Calculated properties

Within a mean-field microkinetic model on optB88-vdW//rev-vdW-DF2 (worse than guessing on published processes), thermal ALD of molybdenum films on Mo(321) from Mo(C₆H₆)₂, with H₂O as the second reactant (doses: 10 Pa for 2 s then 100 Pa for 10 s, with 5 s purges) (remark: this model missed its lab check; every site acts as a step edge in the model; the precursor already loosens a ligand as it lands; the model has no sink for the precursor's carbon, so any that stays limits growth; no sign that the precursor is stable; saturation is unsure, as dense layers rebuild the surface) is found to have a maximum deposition temperature within the ALD window, scanned from 50 to 400 °C of 400 °C.

an isolated pair of neutral Co and Ba atoms (lowest electronic state found) was studied in scalar-relativistic r2SCAN, where its highest occupied molecular orbital energy at a separation of 2.2 Å equals -3.20 eV.

the Σ29 (520)[001] symmetric tilt grain boundary in diamond-cubic C was studied in r2SCAN (remark: not checked against measurements), where its work of separation relative to the crystal's relaxed free surfaces equals 9.69 J m⁻² and its energy per unit area to cleave the defect-free crystal along the boundary planes equals 13.10 J m⁻².

Within HSE06 on r2SCAN geometries, an O atom (bonded to 2 Ga and 1 Zn; to 2 Ga and 2 Zn without the defect; 2.79 Å from the defect) at an O vacancy (charge +2; the missing O was bonded to 2 In, 1 Ga and 1 Zn; nearest metals In at 2.4 Å, In at 2.5 Å, Zn at 2.5 Å, Ga at 2.9 Å and Ga at 3.4 Å) in a-InGaZnO₄ obtained at a quenching rate of 3 K ps⁻¹ (remark: such values missed their lab check; a learned potential made the glass) is found to have a nuclear quadrupole coupling constant C_Q of ¹⁷O of 6.16 MHz.

Within ωB97M-V/SMD//B3LYP-D4, the aqueous cleavage of the Si-N bond of Si(OH)3-NHSiH3 (a cluster model of silicon nitride) by HF with H3PO4 (3 further explicit waters, etchant at 1 mol/L, its parts already together, associative path) (remark: this method missed its lab check) is found to have an electronic energy of the pre-reaction complex with respect to the separated reactants of -40.3 kJ mol⁻¹, an electronic energy of TS1 (Si–F bond formation) relative to the isolated reactants of -31.3 kJ mol⁻¹, a ΔE_elec of the intermediate (adduct) vs. separated reactants of -95.5 kJ mol⁻¹, a ΔE(TS2, Si–N cleavage) relative to separated reactants of -78.5 kJ mol⁻¹ and an electronic energy of the product complex relative to the isolated reactants of -124.2 kJ mol⁻¹.

Within PBEsol ΔSCF on r2SCAN+rVV10 geometries, a surface W atom (bonded to H and 10 W, and to C of the adsorbate; level with the adsorbate-free surface's top heavy atom) beside reacted Ta(NMe2)5 (split into C8H24N4Ta (on W) and C2H6N (on W)) on bare (110)-oriented tungsten surface (at a coverage of 0.88/nm²) (remark: its lab check passed, but had no case like this; other products may be lower) is found to have a binding energy of the W 4f7/2 photoemission line (zero at the Fermi level, calibrated using one measured line) of 31.19 eV and a W 4f7/2 core-level shift with respect to the substrate line of -0.20 eV.

Within r2SCAN+rVV10, the band of the As-H stretch of AsH2 bonded to Si (2 modes per cell) at the reacting site after the step AsH3(g) → AsH2* + H* (at the two atoms of one dimer (bare Si and bare Si)) on clean Si(001)-(2×1) surface (simulation cell of 2.4 nm²) (remark: not checked against measurements; this method's intensities are noisy on Si and Ge, and weak ones by twofold or more; the product may have lower forms) is found to have an IIR per cell (E ⊥ surface) of 2.0 km/mol.

An N atom (in C7H11HfN; bonded to 2 C and Hf, and to Zr of the surface) of the adsorbed product of the step O-H* + O-Hf(C5H5)(NMe2)2* → (O)2Hf(C5H5)(NMe2)* + HNMe2 (earlier: HfCp(NMe2)3 binds at O-H and loses NMe2 as HNMe2) on OH-terminated m-ZrO₂(-111) (4.5 bridging OH nm⁻²) (at a coverage of 0.75/nm²) was studied in r2SCAN ΔSCF on r2SCAN+rVV10 geometries (remark: its lab check passed, but had no case like this; the product may have lower forms), where its BE(N 1s) relative to E_vac of the surface prior to adsorption (single-line experimental calibration) equals 402.85 eV.